Simulation summary

## Sm2CrN3 (Immm)
DFT (r2SCAN) results
remark: 4f moments left out
maximum magnetic moment on an individual atom: 2.00 μ_B
magnetization: 0.00 T
modulus of the electron spin polarization P(EF): 0.00 %
energetic preference for ferromagnetism over the lowest-lying alternative ordering: -197 meV per magnetic atom

## GaRuNbO6 (P42nm)
DFT (r2SCAN) results
ρ_calc: 6.16 g cm⁻³
energy above the lowest-energy combination of other phases: 59 meV per atom
E_coh per atom: 5.67 eV/atom

## SnIr2O7 (C2221)
r²SCAN+rVV10 results
ρ_calc: 9.34 g cm⁻³
energy above the lowest-energy combination of other phases: 81 meV per atom
E_coh per atom: 4.96 eV/atom
DOS at EF: 0.24 per eV per atom

## Ta7BiP (Pmmm)
r²SCAN+rVV10 results
enthalpy of formation: -0.02 eV/atom

## Na4Ba8IBr3O24 (Pm-3m)
diffusion Monte Carlo on cohesion (with LDA's fixed nodes, against r²SCAN) results
diffusion Monte Carlo correction to the cohesive energy: -0.15 eV/atom

## AuZn2Bi (P21/m), no spin
r²SCAN+rVV10 results
enthalpy of formation: -0.10 eV/atom

## Cu2SeO6 (P-1)
r²SCAN+U results
atomic volume: 12.9 Å^3/atom

## Li3ScNi2 (P3)
DFT (r2SCAN) results
enthalpy of formation: -0.20 eV/atom

## Cu2MgIn2S5 (Cm), (20-1) facet
DFT (r2SCAN) results
surface energy γ: 0.60 J m⁻²

## strontium gehlenite (Sr2Al2SiO7), (102) facet
DFT (r2SCAN) results
surface energy γ: 1.23 J m⁻²

## Ta3C (P21/m)
DFT (r2SCAN) results
ρ_calc: 15.35 g cm⁻³
energy above the lowest-energy combination of other phases: 82 meV per atom
E_coh per atom: 8.32 eV/atom
DOS at EF: 0.49 per eV per atom

## Cd4TeSeS2 (I-42m)
hybrid DFT (HSE06) results
calculated minimum direct energy gap: 1.59 eV

## Tl2RaGeTe4 (P-421c)
DFT (r2SCAN) results
calculated band-gap energy: 0.62 eV

## MnCoSi2 (P21)
DFT (r2SCAN) results
magnetic moment per atom: 0.51 μ_B/atom

## Ba2In2SnN4 (P21/m)
DFT (r2SCAN) results
ρ_calc: 5.71 g cm⁻³
energy above the lowest-energy combination of other phases: 74 meV per atom
E_coh per atom: 3.90 eV/atom
DOS at EF: 0.26 per eV per atom

## La10Co7Ga3 (Pmc21)
DFT (r2SCAN) results
modulus of rigidity (G): 12 GPa
tensile modulus: 33 GPa

## SrCuO3 (Pm-3m)
DFT (r2SCAN) results
remark: the magnetic order is undecided
magnetic moment per atom: 0.07 μ_B/atom

## Sr2CrRuO6 (R-3)
DFT (r2SCAN) results
ρ_calc: 6.02 g cm⁻³
energy above the lowest-energy combination of other phases: -48 meV per atom
E_coh per atom: 5.46 eV/atom

## CsMoO3F (I-42m)
hybrid DFT (HSE06) results
calculated minimum direct energy gap: 2.88 eV

## SrCoSb2S5 (C2/c)
DFT (r2SCAN) results
calculated band-gap energy: 0.73 eV

## YB3O6 (P-1)
hybrid DFT (HSE06) results
remark: relaxed again into space group Ibam
B (HSE06): 153 GPa
elastic shear modulus μ at the HSE06 level: 68 GPa
HSE06 Young's modulus: 179 GPa

## K2Ba3Fe8Co2As10 (C2/m), (101) surface
DFT (r2SCAN) results
surface energy γ: 1.01 J m⁻²

## CrAgGe2 (P21)
DFT (r2SCAN) results
ρ_calc: 7.47 g cm⁻³
energy above the lowest-energy combination of other phases: 251 meV per atom
E_coh per atom: 3.28 eV/atom
DOS at EF: 0.38 per eV per atom

## CaCo2AlSi2 (Pmm2)
DFT (r2SCAN) results
calculated band-gap energy: 0.00 eV